First-principles data

LiUO₂(BO₃) (No. 14) by DFT (r2SCAN) -> c-axis hole effective mass 0.47 m_0, b-axis hole effective mass 4.2 m_0
RbNa2LaBr6 (R3) by r2SCAN+rVV10 -> mh (∥ ab) 5.6 m_0, c-axis hole effective mass 22 m_0
Gd₂MoO₆ (No. 142) by DFT (r2SCAN) -> mh (∥ ab) 1.6 m_0
NaH₂PO₄·H₂O (No. 33) by DFT (r2SCAN) -> effective hole mass parallel to a 7.5 m_0, b-axis hole effective mass 32 m_0, c-axis hole effective mass 42 m_0
OsGa₂ (No. 70) by DFT (r2SCAN) -> effective hole mass parallel to a 0.13 m_0, c-axis hole effective mass 0.37 m_0, b-axis hole effective mass 0.39 m_0
CoPtTaO₆ (No. 102) by r2SCAN+U -> mh (∥ ab) 3.5 m_0, c-axis hole effective mass 10 m_0
RbK₂NpO₅ (No. 71) by DFT (r2SCAN) -> b-axis hole effective mass 4.0 m_0, effective hole mass parallel to a 4.2 m_0, c-axis hole effective mass 6.8 m_0
(CH3NH3)2KRuBr6 (P-3m1) by r2SCAN+rVV10 -> mh (∥ ab) 3.6 m_0, c-axis hole effective mass 10 m_0
C₁₃H₉BrF₃N (No. 11) by r2SCAN+rVV10 -> b-axis hole effective mass 2.1 m_0, effective mass of holes at an angle of 12° to [101̄] 4.8 m_0, effective mass of holes at an angle of 7° to [101] 32 m_0
NaOsCl6 (P42/m) by r2SCAN+rVV10 -> mh (∥ ab) 7.2 m_0, c-axis hole effective mass 12 m_0
Rb₂PbZn₂Se₄ (No. 12) by r2SCAN+rVV10 -> b-axis hole effective mass 0.50 m_0, hole effective mass at 6° from the c axis 1.0 m_0, hole effective mass at 6° from the normal to the bc plane 8.5 m_0
Cr₇TiO₁₂ (No. 1) by r2SCAN+U -> effective mass of holes in the [110] direction 3.4 m_0
BaAg₂Te₂ (No. 62) by r2SCAN+rVV10 -> b-axis hole effective mass 0.22 m_0, effective hole mass parallel to a 1.2 m_0, c-axis hole effective mass 1.9 m_0
frolovite (Ca[B(OH)₄]₂) by r2SCAN+rVV10 -> effective mass of holes at an angle of 7° to [101̄] 5.9 m_0, effective mass of holes at an angle of 15° to [101] 16 m_0
CmI3 (R-3) by r2SCAN+rVV10 -> mh (∥ ab) 2.8 m_0, c-axis hole effective mass 0.57 m_0
Li6Nb2O7 (P-1) by DFT (r2SCAN) -> hole effective mass at 34° from the normal to the bc plane 0.41 m_0, mh* (28° from b) 7.0 m_0